Calculated properties

The (10-10) surface of ScAgGe in P-62m (9.8 Å film) was studied in rev-vdW-DF2, where its near-Fermi-level density of states (DOS, window half-width ≈ 0.2 eV) equals 0.577 states/eV per atom. L12 LaPb$_3$ in Pm$\bar{3}$m was studied in revPBE, where its near-Fermi-level density of states (DOS, window half-width ≈ 0.2 eV) equals 0.693 states/eV per atom. the tetragonal intermetallic YTi$_2$Ga$_4$ (101) surface in I4/mmm (d$_{slab}$ = 8.3 Å) was studied in optB88-vdW, where its near-Fermi-level density of states (DOS, window half-width ≈ 0.2 eV) equals 0.763 states/eV per atom. Within r2SCAN+rVV10, hexagonal WN in P$\bar{6}$m2 is found to have a near-Fermi-level density of states (DOS, window half-width ≈ 0.2 eV) of 0.497 states/eV per atom and a Fermi velocity averaged over the Fermi surface of 7.249 10⁵ m/s. the rhombohedral WSiC$_2$ (11$\bar{2}$0) surface in R3m (d$_{slab}$ = 4.7 Å) was studied in DFT (PBE), where its near-Fermi-level density of states (DOS, window half-width ≈ 0.2 eV) equals 0.450 states/eV per atom. Within MS2, C54 TiGe2 in Fddd is found to have a near-Fermi-level density of states (DOS, window half-width ≈ 0.2 eV) of 0.338 states/eV per atom. D022-TiGa$_3$ was studied in r2SCAN meta-GGA, where its near-Fermi-level density of states (DOS, window half-width ≈ 0.2 eV) equals 0.334 states/eV per atom and its Fermi velocity averaged over the Fermi surface equals 5.980 10⁵ m/s. Within PW91, the orthorhombic intermetallic TaW$_2$ (001) surface in Fmmm (d$_{slab}$ = 20.4 Å) is found to have a near-Fermi-level density of states (DOS, window half-width ≈ 0.2 eV) of 0.554 states/eV per atom. Within r2SCAN meta-GGA, ZrWN2 in P-6m2 is found to have a near-Fermi-level density of states (DOS, window half-width ≈ 0.2 eV) of 0.381 states/eV per atom and a Fermi velocity averaged over the Fermi surface of 5.986 10⁵ m/s. Within RPBE, monoclinic tungsten molybdenum nitride WMoN in P2/m is found to have a near-Fermi-level density of states (DOS, window half-width ≈ 0.2 eV) of 0.559 states/eV per atom. Within DFT (PBE), the orthorhombic gold tin telluride Au$_2$SnTe$_3$ (100) surface in Imm2 (d$_{slab}$ = 4.6 Å) is found to have a near-Fermi-level density of states (DOS, window half-width ≈ 0.2 eV) of 0.301 states/eV per atom. A (001) film of intermetallic FeCo$_2$ (film thickness ca. 8 Å, {0001} surface in the underlying hexagonal setting) was studied in WC, where its near-Fermi-level density of states (DOS, window half-width ≈ 0.2 eV) equals 1.048 states/eV per atom, its spin polarization P close to the Fermi level equals -54.89 % and its largest single-site spin moment (m$_{max}$) equals 2.692 μ_B. α-SnO in P4/nmm was studied in DFT-LDA, where its near-Fermi-level density of states (DOS, window half-width ≈ 0.2 eV) equals 0.053 states/eV per atom. The (001) surface of tetragonal WSi2 in I4/mmm (7.8 Å film) was studied in DFT (PBEsol), where its near-Fermi-level density of states (DOS, window half-width ≈ 0.2 eV) equals 0.623 states/eV per atom. Within DFT (PBE), the orthorhombic PdNiGeSi (010) surface in Pmn2$_1$ (d$_{slab}$ = 16.6 Å) is found to have a near-Fermi-level density of states (DOS, window half-width ≈ 0.2 eV) of 0.390 states/eV per atom. The (10-10) surface of MoIr in R-3m (6.3 Å film) was studied in DFT (PBEsol), where its near-Fermi-level density of states (DOS, window half-width ≈ 0.2 eV) equals 1.060 states/eV per atom.